Calculated properties

nitrogen on oxygen's site in a stack of monoclinic HfO2(010) sandwiched between TiN(001) electrodes with 3.7 more oxygen atoms per nm², monoclinic HfO2 region, 4.3 Å away from the last atomic plane of the electrode at interface 1, bonded to 3×Hf, 9.4×10¹³ cm⁻² by r2SCAN (remark: one site in one model) -> number of electrons the electrode gains from the defect, from Bader analysis -0.36, QTAIM atomic charge of N -1.75 e, d(N–Hf), shortest bond of the N atom 2.030 angstrom